{"formula": "iron platinum oxide Fe2Pt2O7", "sg": "Fd-3m", "xc": "r2SCAN+U", "C11 [GPa]": 418, "C12 [GPa]": 133, "C44 [GPa]": 91.8}
{"formula": "CoGaSn", "sg": "C2/m", "xc": "r²SCAN", "C44 [GPa]": 73.9, "C55 [GPa]": 63.8, "C66 [GPa]": 70.6, "C15 [GPa]": -5.0, "C25 [GPa]": 7.3, "C35 [GPa]": 7.3}
{"formula": "LaPt2GeSb", "sg": "P21/m", "xc": "r²SCAN", "C11 [GPa]": 181, "C12 [GPa]": 84.1, "C13 [GPa]": 107, "C22 [GPa]": 192, "C23 [GPa]": 97.7, "C33 [GPa]": 188}
{"formula": "intermetallic MgMoRh6", "sg": "P4/mmm", "xc": "r²SCAN", "C11 [GPa]": 429, "C12 [GPa]": 88.5, "C13 [GPa]": 182, "C33 [GPa]": 376, "C44 [GPa]": 182, "C66 [GPa]": 83.2}